Simulation summary

an α-In2Se3-type monolayer of Ga2S3 (in a form with sixfold metals and the middle anion moved along a lattice vector, on its own relaxed lattice) was studied in r2SCAN meta-GGA (remark: not checked against measurements), where its total energy referenced to the polar state equals 62.06 meV per 5-atom cell. 1L-In₂S₃ (α-In₂Se₃ type) (at -1% biaxial strain, in a form that is polar, but stacked as AbBaC, on the polar form's lattice) was studied in DFT-LDA (remark: not checked against measurements), where its total energy referenced to the polar state equals 9.01 meV per 5-atom cell. Within HSE06 on r2SCAN+rVV10 geometries, an α-In2Se3-type monolayer of In2Se3 (at -4% biaxial strain, in a form with sixfold metals and the middle anion centred (AbCaB), on the polar form's lattice) (remark: not checked against measurements) is found to have a total energy referenced to the polar state of 35.93 meV per 5-atom cell. Within r2SCAN+rVV10, an α-In2Se3-type monolayer of Ga2Se3 (in a form with sixfold metals and the middle anion moved along a lattice vector, on its own relaxed lattice) (remark: not checked against measurements) is found to have a total energy referenced to the polar state of 25.41 meV per 5-atom cell.